| compound | symmetry | case | functional | result |
|---|---|---|---|---|
| cubic perovskite cesium calcium fluoride | - | - | SCAN | formation energy per atom -3.8 eV/atom |
| NbWS3Se | - | sheet | r²SCAN | N(E) within ~0.2 eV of E_F 0.476 states/eV per atom |
| Y2Sc4GaN7 | R3m | - | GGA-PBE | computed lowest direct bandgap 0.953 eV |
| CrNbVN3 | P-62c | - | GGA-PBE | net magnetic moment μ 0.2 Bohr magnetons per atom |